First-principles data

According to r²SCAN+U, trigonal Na2BaMn(PO4)2 (space group P-3m1) has a ΔV/V_0 on Na insertion (V_0 = volume of the Na-free host) of 17.7 %, an average voltage for complete sodium deintercalation of 3.20 V, an average sodium binding energy E_b of 3.20 eV/atom, a decomposition energy after full sodium extraction (negative if stable) of -41 meV/atom and a mean Na extraction potential from full to zero Na content of 3.20 V.
According to r²SCAN+U, α-NaMnO2 has a ΔV/V_0 on Na insertion (V_0 = volume of the Na-free host) of 30.6 %, an average voltage for complete sodium deintercalation of 2.84 V, an average sodium binding energy E_b of 2.84 eV/atom, a decomposition energy after full sodium extraction (negative if stable) of 52 meV/atom and a mean Na extraction potential from full to zero Na content of 2.84 V.